Simulation summary

PtIrRuMo₃ [No. 38], +2.4% uniaxial strain along [001], other dimensions held
functional: r2SCAN
remark: doubtful
energy relative to the unstrained cell: 11.42 meV/atom

Al₂Ga₅As₅Sb₂ [No. 160], +4.5% uniaxial strain along [0001]
functional: PET-OMAD-S+D3(BJ) (machine-learned potential)
energy relative to the unstrained cell: 16.11 meV/atom
uniaxial stress, positive in tension: 4.797 GPa

ordered Mn₃Si₀.₅Ge₀.₅C [No. 121], +3% biaxial strain in the (001) plane, other dimensions held
functional: SevenNet-l3i5 (machine-learned potential)
energy relative to the unstrained cell: 28.20 meV/atom
mean in-plane stress, positive in tension: 12.90 GPa

ordered Cd₀.₈₇₅Zn₀.₁₂₅Se₀.₁₂₅Te₀.₈₇₅ [No. 160], -2% biaxial strain in the (0001) plane
functional: PBEsol
energy relative to the unstrained cell: 6.423 meV/atom
mean in-plane stress, positive in tension: -1.555 GPa

ordered Mg₀.₅Zn₀.₅SnP₂O₈ [No. 12], +3% biaxial strain in the (001) plane, other dimensions held
functional: MACE-MPA-0 (machine-learned potential)
energy relative to the unstrained cell: 17.20 meV/atom
mean in-plane stress, positive in tension: 7.061 GPa

Ni₃FeS₄ [No. 215], +2% biaxial strain in the (001) plane
functional: PBEsol
energy relative to the unstrained cell: 4.374 meV/atom
mean in-plane stress, positive in tension: 2.338 GPa

Ni₇Ge [No. 187], +1.2% biaxial strain in the (0001) plane
functional: r2SCAN
remark: doubtful
energy relative to the unstrained cell: 3.304 meV/atom
mean in-plane stress, positive in tension: 4.174 GPa

AuCuCs₂Cl₂Br₄ [No. 139], -3% uniaxial strain along [100]
functional: r2SCAN
energy relative to the unstrained cell: 2.087 meV/atom
uniaxial stress, positive in tension: -0.712 GPa

ZnRh₃Ca₂ [No. 166], +2% uniaxial strain along [0001]
functional: PET-MAD-S 1.6 (machine-learned potential)
energy relative to the unstrained cell: 3.400 meV/atom
uniaxial stress, positive in tension: 3.101 GPa

MoTiNbS₆ [No. 156], +2% biaxial strain in the (0001) plane
functional: rVV10
energy relative to the unstrained cell: 10.38 meV/atom
mean in-plane stress, positive in tension: 4.153 GPa

L12 PtNi3 [Pm-3m], -1.5% uniaxial strain along [110]
functional: MEAM (force field)
energy relative to the unstrained cell: 2.188 meV/atom
uniaxial stress, positive in tension: -4.015 GPa

AlWO₄ [No. 12], +2.4% biaxial strain in the (001) plane
functional: r2SCAN
energy relative to the unstrained cell: 14.83 meV/atom
mean in-plane stress, positive in tension: 10.05 GPa